According to r2SCAN, Au1 Pd9 Ti2 in P4/mmm has a minimum titanium–palladium bond distance d_min of 2.66 Å, a Pd–Pd nearest-neighbor distance of 2.73 Å and a minimum palladium–gold bond distance d_min of 2.77 Å.
According to r2SCAN, Bi6 O16 S2 Zn1 in C2 has a minimum sulfur–oxygen bond distance d_min of 1.46 Å, a minimum zinc–oxygen bond distance d_min of 1.87 Å and a minimum bismuth–oxygen bond distance d_min of 2.13 Å.
According to r2SCAN, As1 Br1 F3 K1 in P-1 has a minimum arsenic–fluorine bond distance d_min of 1.76 Å, a minimum potassium–fluorine bond distance d_min of 2.75 Å and a minimum arsenic–bromine bond distance d_min of 2.97 Å.
At the r2SCAN level, Ag2 Ge4 Hf1 Zr1 in P4mm shows an Ag–Ag nearest-neighbor distance of 2.72 Å, a Ge–Ge nearest-neighbor distance of 2.72 Å, a minimum silver–germanium bond distance d_min of 2.75 Å, a minimum hafnium–germanium bond distance d_min of 2.81 Å and a minimum zirconium–germanium bond distance d_min of 2.82 Å.
According to r2SCAN, Hf1 Pd7 in Fm-3m has a minimum hafnium–palladium bond distance d_min of 2.79 Å and a Pd–Pd nearest-neighbor distance of 2.79 Å.
At the r2SCAN level, Ba1 F1 in R-3m shows a minimum barium–fluorine bond distance d_min of 2.63 Å.
At the r2SCAN level, C6 Sc3 Ta2 W1 in C2/m shows a minimum tungsten–carbon bond distance d_min of 2.19 Å, a minimum tantalum–carbon bond distance d_min of 2.21 Å and a minimum scandium–carbon bond distance d_min of 2.30 Å.
According to r²SCAN+rVV10, As1 Ba2 Cl1 S3 in Pnma has a minimum arsenic–sulfur bond distance d_min of 2.24 Å, a minimum barium–sulfur bond distance d_min of 3.12 Å and a minimum barium–chlorine bond distance d_min of 3.16 Å.
At the r2SCAN level, Al3 Pt12 W1 in P4/mmm shows a minimum platinum–aluminum bond distance d_min of 2.66 Å, a Pt–Pt nearest-neighbor distance of 2.75 Å and a minimum tungsten–platinum bond distance d_min of 2.75 Å.
According to r2SCAN, Au1 Pd1 Ti6 in Pm-3 has a Ti–Ti nearest-neighbor distance of 2.52 Å, a minimum titanium–gold bond distance d_min of 2.83 Å and a minimum titanium–palladium bond distance d_min of 2.84 Å.
According to r²SCAN+rVV10, Cs3 Pu2 Te6 Th1 in C2/m has a minimum thorium–tellurium bond distance d_min of 3.15 Å, a minimum plutonium–tellurium bond distance d_min of 3.21 Å and a minimum cesium–tellurium bond distance d_min of 3.78 Å.
At the r2SCAN level, Ba5 Ca3 Sr4 in P-1 shows a minimum strontium–calcium bond distance d_min of 4.07 Å and a minimum barium–calcium bond distance d_min of 4.10 Å.
According to r²SCAN+rVV10, Cr1 Rb3 Sc2 Te6 in C2/m has a minimum chromium–tellurium bond distance d_min of 2.82 Å, a minimum scandium–tellurium bond distance d_min of 2.95 Å and a minimum rubidium–tellurium bond distance d_min of 3.56 Å.
At the r2SCAN level, Mo1 Na2 O12 Te4 in C2/c shows a minimum molybdenum–oxygen bond distance d_min of 1.74 Å, a minimum tellurium–oxygen bond distance d_min of 1.84 Å and a minimum sodium–oxygen bond distance d_min of 2.34 Å.
According to r2SCAN, Sr3GaAlSn2 in Imm2 has a minimum gallium–aluminum bond distance d_min of 2.46 Å, a minimum aluminum–tin bond distance d_min of 2.72 Å, a minimum gallium–tin bond distance d_min of 2.72 Å, a minimum strontium–gallium bond distance d_min of 3.41 Å and a minimum strontium–aluminum bond distance d_min of 3.44 Å.
According to r2SCAN, B1 Mn6 Si2 in P-62m has a minimum manganese–boron bond distance d_min of 2.17 Å and a minimum manganese–silicon bond distance d_min of 2.47 Å.